Pb5SnS6 (C2/m) was studied in r2SCAN, where its formation energy equals -0.64 eV/atom.

Within PBEsol, NaCu3TiS4 (P-43m) is found to have a formation energy of -0.82 eV/atom.

SrMgZnGa2 (I-4m2) was studied in HSE06, where its formation energy equals -0.35 eV/atom.

SnGeS2 (Pm) was studied in rev-vdW-DF2, where its formation energy equals -0.45 eV/atom.